With r2SCAN+U, we obtain for Ba3YFe2O9 (P3m1) an E_form of -2.55 eV per atom.
With r2SCAN, we obtain for CdRu2O6 (P-31m) an E_form of -1.14 eV per atom.
With r2SCAN+U, we obtain for Ta2MoO6 (P42/mnm) an E_form of -2.79 eV per atom.
With r2SCAN, we obtain for AuIn2Ga2 (P4/mbm) an E_form of -0.04 eV per atom.
Calculations on Na4Pa3NbN8 (R-3m) with r2SCAN yield an E_form of -1.28 eV per atom.
Calculations on TaSi (Immm) with r2SCAN yield an E_form of -0.49 eV per atom.
With r2SCAN, we obtain for Sr2Rh4ZnGe3 (P-4m2) an E_form of -0.73 eV per atom.
Calculations on Ca3Nd2PuN6 (C2/m) with r2SCAN yield an E_form of -1.35 eV per atom.
With r2SCAN+U+rVV10, we obtain for Cu(NH3)2CO3 (P21/c) an E_form of -0.76 eV per atom.
Calculations on La4Ni3Si (Pmm2) with r2SCAN yield an E_form of -0.41 eV per atom.
With r2SCAN+rVV10, we obtain for C16H14Cl2N2 (P-1) an E_form of -0.02 eV per atom.
Calculations on CsNa2PS4 (I-42m) with r2SCAN+rVV10 yield an E_form of -1.10 eV per atom.
With r2SCAN, we obtain for LaMnGa4 (Cmcm) an E_form of -0.44 eV per atom.
Calculations on C4H5GdN2O7S (P21/c) with r2SCAN+rVV10 yield an E_form of -1.19 eV per atom.
With r2SCAN, we obtain for CuInHfS3 (P21/m) an E_form of -1.08 eV per atom.
With r2SCAN, we obtain for Ca3Er2UN6 (C2/m) an E_form of -1.72 eV per atom.
With r2SCAN, we obtain for Zr2Fe3Ni4 (C2/m) an E_form of -0.25 eV per atom.
With r2SCAN, we obtain for YMg7Cu5 (Imm2) an E_form of -0.08 eV per atom.
With r2SCAN+rVV10, we obtain for CsGd2Ag3Se5 (Cmcm) an E_form of -1.31 eV per atom.
Calculations on LaAu8Al4 (I4/mmm) with r2SCAN yield an E_form of -0.51 eV per atom.
Calculations on Cs2PuCl4 (I4/mmm) with r2SCAN+U yield an E_form of -2.27 eV per atom.
With r2SCAN, we obtain for LaIrIn4 (Pmma) an E_form of -0.54 eV per atom.
With r2SCAN+rVV10, we obtain for Ba2Ca2Bi2S (I4/mmm) an E_form of -1.57 eV per atom.
Calculations on Rh7In3 (C2/m) with r2SCAN yield an E_form of -0.22 eV per atom.